sapphire (Al2O3), nearest-neighbor C_Al–C_O pair, charge 0, spin 1/2, about C1 symmetry, nucleus: Al with 5 O at 1.84 to 2.00 Å and 1 C at 2.06 Å, 2.06 Å from the atom with the most spin by r2SCAN on HSE06 geometries -> quadrupole coupling constant C_Q(²⁷Al) -2.69 MHz, integrated spin magnetization in the atom's Voronoi volume 0.042 electrons